{"formula": "Pb4GeSeTe4", "sg": "R3m", "case": "(11-20) surface, 8.8 Å film", "xc": "MS2", "IP [eV]": 4.8}
{"formula": "Bi2O2Se", "sg": "I4/mmm, tetragonal", "case": "(100) surface, 3.9 Å film", "xc": "PBE0", "calculated bandgap [eV]": 3.0}
{"formula": "Nb-V compound Nb3V", "sg": "Pmma, orthorhombic", "case": "(100) surface, 6.4 Å film", "xc": "PET-OMat-S (machine-learned potential)", "surface energy [J/m²]": 2.2}
{"formula": "Al4HfZrC5 (aluminum hafnium zirconium carbide)", "sg": "R3m, rhombohedral", "case": "neutral vacant Al site (VAl) (site 4 of 4), 33-atom cell", "xc": "GGA-PBE", "remark": "doubtful", "DOS near EF (about ±0.4 eV) [states/eV per atom]": 0.289}
{"formula": "vacancy-ordered double perovskite Rb2TiCl6", "sg": "Fm-3m", "case": "(111) surface, 5.9 Å film", "xc": "HSEsol", "calculated direct gap Eg,dir [eV]": 3.593}
{"formula": "CaMg2Bi2", "sg": "P-3m1", "case": "(0001) surface, 15.2 Å film", "xc": "GGA-PBEsol", "surface energy [J/m²]": 0.6}
{"formula": "ordered Mg0.5Hg0.5Se0.5Te0.5", "sg": "P3m1, trigonal", "case": "(11-20) surface, 8.9 Å film", "xc": "HSEsol", "IP [eV]": 6.3}
{"formula": "LiTa2S4 (lithium tantalum sulfide)", "sg": "P-3m1, trigonal", "case": "two-dimensional structure, 2 layers", "xc": "optB88-vdW", "vacuum work function [eV]": 6.0}
{"formula": "CoNiAsP", "sg": "Pmm2, orthorhombic", "xc": "DFT-LDA", "remark": "doubtful: the cell and its end members may not have kept one structure", "mixing enthalpy with respect to Pmma CoNiAs2 and Pmma CoNiP2 [meV atom⁻¹]": 18.17}
{"formula": "NbMoS4", "sg": "Pmma", "case": "neutral F interstitial, 24-atom cell, from the pure elements", "xc": "PBE+D3(BJ)", "defect formation enthalpy ΔHf [eV]": 0.1}
{"formula": "Li2BiNbO6 (lithium bismuth niobium oxide)", "sg": "C2/m, monoclinic", "xc": "SevenNet-0 (machine-learned potential)", "Γ-point frequency of the computational cell's topmost phonon branch [cm⁻¹]": 709.7}
{"formula": "Pt-Cu-Al compound PtCuAl4", "sg": "R-3m, rhombohedral", "case": "Sn incorporated on the Al sublattice (SnAl) (10-fold site), 1 in 16", "xc": "LAK", "DOS near EF (about ±0.4 eV) [states/eV per atom]": 0.317}